DFT-r2SCAN predicts that Rh2PtGe4 in C2/m, no. 12 has a volume-normalised absorption cross-section of a small spherical particle in water over 400–700 nm of 13 μm²/μm³ and a volume-normalised absorption cross-section of a small spherical particle in water over 700–1350 nm of 5.0 μm²/μm³.